Calculated properties

mBEEF run on rhombohedral CrCl3 (space group R-3), sheet, 1 layer finished: maximum atom-resolved spin moment = 3.007 μ_B
r2SCAN+D3(BJ) run on ordered CsNa0.5Li1.5As (space group No. 6), strontium on the sodium site (Sr_{Na}), substitution level 1/4 (remark: doubtful: the moment doesn't fit the electron count, so bands are partly filled on this k-mesh) finished: total magnetization of the cell = 0.750 μ_B, maximum atom-resolved spin moment = 0.061 μ_B
DFT-r2SCAN run on UOs3B2 (space group No. 191), neutral osmium on the uranium site (Os_{U}), supercell of 36 atoms finished: DOS near EF (about ±0.4 eV) = 0.464 states/eV per atom, spin polarization near the Fermi level = 17.43 %, total magnetization of the cell = 4.211 μ_B, maximum atom-resolved spin moment = 1.282 μ_B
DFT-r2SCAN run on ordered AlP0.5As0.5 (space group No. 25) finished: a = 3.944 Å, unit cell dimension b = 3.944 Å, unit-cell parameter c = 16.73 Å
DFT (LDA) run on AuCuSn2 (space group No. 164), (10-10) facet, 3.7-Å-thick slab (remark: doubtful: it includes the strain energy of another functional's geometry) finished: surface energy = 0.92 J m⁻²
DFT-r2SCAN run on Ta4CuTe4Se4 (space group No. 119), ruthenium on the tantalum site (Ru_{Ta}), substitution level 1/8 finished: DOS near EF (about ±0.4 eV) = 0.493 states/eV per atom
DFT-r2SCAN run on Zr2AuAg (space group No. 139), (1 0 0) facet, 4.2-Å-thick slab finished: mean nearest-neighbor separation = 2.804 Å, distance between the top and bottom atomic planes of the slab = 2.403 Å, shortest nearest-neighbor distance = 2.795 Å
DFT-HSE06 run on AcZnPO (space group No. 166), barium on the actinium site (Ba_{Ac}), substitution level 1/8 finished: calculated maximum gap around the Fermi energy = 1.633 eV, calculated HOMO-LUMO gap = 0.000 eV
SevenNet-0 (machine-learned potential) run on Fe3Al (space group No. 225), molybdenum on the aluminum site (Mo_{Al}), substitution level 1/8 finished: ΔE_sub = 1.02 eV
DFT-HSE06 run on BeZn2S3 (space group Imm2), (010) surface, 11.0 Å film finished: calculated lowest direct bandgap = 4.026 eV
v2-sregTM run on AuCuSeS3 (space group P21/m) finished: calculated maximum gap around the Fermi energy = 0.495 eV, calculated HOMO-LUMO gap = 0.495 eV
DFT-PBEsol run on WCr (space group No. 221) finished: average volume per atom = 13.4 Å³/atom
SevenNet-0 (machine-learned potential) run on TiNbFe4 (space group No. 164), (10-10) facet, 4.0-Å-thick slab finished: surface energy = 2.17 J m⁻²
DFT-PBEsol run on Ag3In2Sn2 (space group C2/m), (110) surface, 9.0 Å film finished: surface energy = 0.47 J m⁻²
DFT-PBEsol run on Nb4Rh (space group No. 166), (11-20) facet, 9.1-Å-thick slab finished: surface energy = 2.41 J m⁻²
DFT-PBEsol run on CsPbTlCl6 (space group P312), (11-20) surface, 10.8 Å film finished: electron affinity (EA) = 4.83 eV